Calculated properties

r2SCAN+SOC gives alpha-diniobium carbide (Pnma) a computed band-gap energy of 0.00 eV. In the lab, NbC0.5 (alloy, orthorhombic) shows a band gap of 0 eV (a metal, no gap).
hybrid DFT (HSE06) predicts that the (010) surface of Ti3Ir2NiIn2Al (Amm2) (19.0 Å film) has a computed band-gap energy of 0.00 eV.
DFT-PBEsol gives the (100) facet of orthorhombic PdK2S2 (Pbam) (6.8 Å thick layer) a computed band-gap energy of 1.00 eV.
hybrid DFT (HSE06) predicts that the (110) facet of monoclinic MoTi3N2 (C2/m) (11.3 Å thick layer) has a computed band-gap energy of 0.00 eV.
hybrid DFT (HSE06) predicts that the (010) facet of monoclinic Au4HfSc (C2/m) (8.8 Å thick layer) has a computed band-gap energy of 0.00 eV.
GW (G0W0@r2SCAN) gives the (110) facet of tetragonal AlNaSe2 (I-42d) (11.7 Å thick layer) a computed band-gap energy of 4.88 eV.
DFT-PBEsol gives monoclinic MoZr3C2N2 (Cm) a computed band-gap energy of 0.00 eV.
DFT (r2SCAN) predicts that the (110) facet of cubic AlNiPtMg (F-43m) (4.3 Å thick layer) has a computed band-gap energy of 0.00 eV.
rev-vdW-DF2 gives a two-dimensional crystal of monoclinic tantalum triselenide (TaSe3) (P2_1/m) (1 monolayer) a computed band-gap energy of 0.00 eV. When bulk TaSe3 (P21/m) is measured, the band gap is 0 eV (a metal, no gap).
hybrid DFT (HSE06) gives the (11-20) surface of NaBC (P63/mmc) (5.6 Å film) a computed band-gap energy of 1.64 eV.
hybrid DFT (HSE06) gives the (100) facet of orthorhombic Ni2LaGeN (Cmcm) (3.7 Å thick layer) a computed band-gap energy of 0.00 eV.
DFT (r2SCAN) predicts that the (0001) facet of ilmenite cobalt titanate (13.8 Å thick layer) has a computed band-gap energy of 0.00 eV. As measured, bulk CoTiO3 (R-3) has a band gap of 2.2 eV.
DFT (r2SCAN) predicts that monoclinic Fe2Zr2Sc2SiGe3 (Cm) has a computed band-gap energy of 0.00 eV.
hybrid DFT (HSE06) predicts that the (100) surface of YCu2Si2 (I4/mmm) (5.9 Å film) has a computed band-gap energy of 0.00 eV.
PBEsol+DMFT gives trigonal CrTa2Ba3O9 (P-3m1) a computed band-gap energy of 0.00 eV.
DFT (r2SCAN) predicts that the (010) facet of monoclinic VNbSb4 (Cm) (5.4 Å thick layer) has a computed band-gap energy of 0.00 eV.
DFT (LDA) predicts that the (100) facet of tetragonal Rh2Mg2Sr (P4/mbm) (7.8 Å thick layer) has a computed band-gap energy of 0.00 eV.
HSEsol predicts that the (11-20) surface of LaFe (R-3m) (3.9 Å film) has a computed band-gap energy of 0.00 eV.
hybrid DFT (HSE06) predicts that orthorhombic Sn2In4Ag2AuCu3 (Fmm2) has a computed band-gap energy of 0.00 eV.
hybrid DFT (HSE06) predicts that tetragonal ScSr2O3Cl (P4/nmm) has a computed band-gap energy of 5.43 eV.
r2SCAN+D4 gives a two-dimensional crystal of monoclinic Sb4STe5 (Cm) (1 monolayer) a computed band-gap energy of 0.87 eV.
HSEsol gives orthorhombic SnInAu2 (Pmmn) a computed band-gap energy of 0.00 eV.
MGGAC predicts that the (110) surface of In2S3 (Imm2) (11.2 Å film) has a computed band-gap energy of 2.64 eV. As measured, bulk In2S3 (β, I41/amd) has a band gap of 2.0 eV (direct).
HSE06@PBE predicts that the (11-20) facet of rhombohedral Li2HCl (R-3m) (8.3 Å thick layer) has a computed band-gap energy of 4.58 eV.
HSE12s predicts that Ra2Si (Fm-3m) (remark: doubtful: the gap is so narrow that the bands may be crossed or inverted) has a computed band-gap energy of 0.08 eV.
hybrid DFT (HSE06) gives the (010) facet of orthorhombic W3NbTa2 (Cmmm) (6.8 Å thick layer) a computed band-gap energy of 0.00 eV.
DFT (LDA) gives a two-dimensional crystal of rhombohedral YHBrI (R3m) (2-layer stack) a computed band-gap energy of 3.05 eV.
DFT-PBEsol gives Nb4Mo3Ru2 (P-3m1) a computed band-gap energy of 0.00 eV.
DFT (r2SCAN) gives the (010) facet of orthorhombic W3Ta (Immm) (6.7 Å thick layer) a computed band-gap energy of 0.00 eV.
hybrid DFT (HSE06) gives tetragonal Ir5Cr (P4/mmm) a computed band-gap energy of 0.00 eV.
MS2 gives the (10-10) facet of trigonal FeMg2BaH8 (P-3m1) (7.8 Å thick layer) a computed band-gap energy of 2.42 eV.
r2SCAN+D3(BJ) gives ScMoO4F (C2/m) (remark: doubtful: it relaxed to a cell whose proportions differ from the given one's by over 8%) a computed band-gap energy of 4.18 eV.